WC gives MnP-type NiSi (space group Pnma) (+2% uniaxial deformation along [100]) a DOS within ~0.2 eV of E$_{F}$ of 0.257 states/eV per atom.
optB86b-vdW predicts that trigonal PdAuNiSn$_{2}$ (space group P3m1) has a DOS within ~0.2 eV of E$_{F}$ of 0.420 states/eV per atom.
DFT (PBEsol) gives tetragonal TiNbGa$_{2}$As$_{2}$ (space group P4mm) (using the TiNbSi$_{2}$As$_{2}$ cell parameters) a DOS within ~0.2 eV of E$_{F}$ of 0.446 states/eV per atom.
r2SCAN meta-GGA gives tetragonal LaCuAgGe$_{2}$ (space group I$\bar{4}$m2) a DOS within ~0.2 eV of E$_{F}$ of 0.258 states/eV per atom, an unscreened plasma energy averaged over polarisation directions of 4.462 eV, a free-carrier plasma energy in the ab plane of 4.532 eV, a free-carrier plasma energy in the c direction of 4.318 eV, a product of resistivity and electron mean free path, averaged over directions of 18.70 10⁻¹⁶ Ω m² and an in-plane ρλ product of 19.37 10⁻¹⁶ Ω m².
r2SCAN meta-GGA gives C15 ZrCo$_{2}$ (space group Fd$\bar{3}$m) (-1.6% uniaxial deformation along [001]) a DOS within ~0.2 eV of E$_{F}$ of 1.203 states/eV per atom, an unscreened plasma energy averaged over polarisation directions of 3.881 eV, a free-carrier plasma energy in the ab plane of 3.889 eV, a free-carrier plasma energy in the c direction of 3.866 eV, a product of resistivity and electron mean free path, averaged over directions of 8.438 10⁻¹⁶ Ω m² and an in-plane ρλ product of 8.377 10⁻¹⁶ Ω m².
r2SCAN meta-GGA gives tetragonal WCu$_{2}$Al (space group P4/mmm) a DOS within ~0.2 eV of E$_{F}$ of 0.238 states/eV per atom and an average electron speed at the Fermi level of 7.202 10⁵ m/s.
GW (G0W0@PBEsol) predicts that TaAl3 (space group Pm-3m) has a DOS within ~0.2 eV of E$_{F}$ of 0.519 states/eV per atom and an average electron speed at the Fermi level of 5.983 10⁵ m/s.
DFT (PBEsol) predicts that MgIrNi2C (space group P4/mmm) has a DOS within ~0.2 eV of E$_{F}$ of 0.564 states/eV per atom, a G$_{H}$ of 88.81 GPa, a Young's modulus (Voigt–Reuss–Hill average) of 234.0 GPa, a single-crystal elastic constant C11 of 331.0 GPa, a single-crystal elastic constant C12 of 136.6 GPa and a single-crystal elastic constant C13 of 120.2 GPa.
HSE06 hybrid DFT gives Mo3IrAgAl3 (space group P3m1) (remark: doubtful: the average over energy may be far from the value at the Fermi level itself, and can even change the other way) a DOS within ~0.2 eV of E$_{F}$ of 0.337 states/eV per atom.
HSE03+SOC gives monoclinic BaAu$_{2}$Bi$_{2}$ (space group P2$_{1}$/m) (using the BaAu$_{2}$Sb$_{2}$ cell parameters) a DOS within ~0.2 eV of E$_{F}$ of 0.272 states/eV per atom.
r2SCAN meta-GGA gives ScPdAuSn (space group F-43m) a DOS within ~0.2 eV of E$_{F}$ of 0.380 states/eV per atom, an average electron speed at the Fermi level of 6.778 10⁵ m/s, an unscreened plasma energy averaged over polarisation directions of 5.126 eV and a product of resistivity and electron mean free path, averaged over directions of 13.38 10⁻¹⁶ Ω m².
r2SCAN meta-GGA gives tetragonal ordered LaRuGe$_{0.5}$Si$_{0.5}$ (space group P4mm) (pressure: 4 GPa) a DOS within ~0.2 eV of E$_{F}$ of 0.730 states/eV per atom.
HSE12s gives rhombohedral ordered InP$_{0.75}$As$_{0.25}$ (space group R$\bar{3}$m) a DOS within ~0.2 eV of E$_{F}$ of 0.345 states/eV per atom.
vdW-DF-cx predicts that TaPtSe3Te (space group Cm) (-3.6% biaxial strain in the (100) plane) (remark: doubtful: the average over energy may be far from the value at the Fermi level itself, and can even change the other way) has a DOS within ~0.2 eV of E$_{F}$ of 0.581 states/eV per atom.
HSE06 hybrid DFT predicts that orthorhombic HfB (space group Cmcm) (using the NbB cell parameters) has a DOS within ~0.2 eV of E$_{F}$ of 0.360 states/eV per atom and an average electron speed at the Fermi level of 5.887 10⁵ m/s.
DFT (PBEsol) predicts that tetragonal Y$_{5}$Co$_{4}$Cu (space group P4/mmm) (using the Sc$_{5}$Co$_{4}$Cu cell parameters) (remark: doubtful) has a DOS within ~0.2 eV of E$_{F}$ of 0.562 states/eV per atom.
r2SCAN+SOC predicts that tetragonal BaCu$_{2}$Si$_{2}$N (space group I4/mmm) has a DOS within ~0.2 eV of E$_{F}$ of 0.294 states/eV per atom.
r2SCAN+SOC gives tetragonal CaZrIr$_{2}$ (space group P4/mmm) (remark: doubtful) a DOS within ~0.2 eV of E$_{F}$ of 0.369 states/eV per atom and an average electron speed at the Fermi level of 5.243 10⁵ m/s.
DFT-LDA gives tetragonal Ti$_{2}$NbNi (space group P4/mmm) a DOS within ~0.2 eV of E$_{F}$ of 1.003 states/eV per atom and an average electron speed at the Fermi level of 3.197 10⁵ m/s.
DFT (PBEsol) gives BaPdSiGe2 (space group I4mm) a DOS within ~0.2 eV of E$_{F}$ of 0.379 states/eV per atom, a G$_{H}$ of 44.59 GPa, a Young's modulus (Voigt–Reuss–Hill average) of 113.7 GPa, a single-crystal elastic constant C11 of 135.8 GPa, a single-crystal elastic constant C12 of 55.09 GPa and a single-crystal elastic constant C13 of 60.72 GPa.
DFT-LDA gives KBaV2O6 (space group Fm-3m) a DOS within ~0.2 eV of E$_{F}$ of 0.219 states/eV per atom.
AM05 gives cubic HfZrMoCu (space group F$\bar{4}$3m) a DOS within ~0.2 eV of E$_{F}$ of 0.719 states/eV per atom and an average electron speed at the Fermi level of 4.120 10⁵ m/s.
LAK predicts that rhombohedral Mg$_{3}$Au$_{3}$Ge (space group R$\bar{3}$m) has a DOS within ~0.2 eV of E$_{F}$ of 0.325 states/eV per atom.
HSE06 hybrid DFT gives hcp Au (-1% uniaxial deformation along [11$\bar{2}$0]) a DOS within ~0.2 eV of E$_{F}$ of 0.263 states/eV per atom and an average electron speed at the Fermi level of 14.31 10⁵ m/s.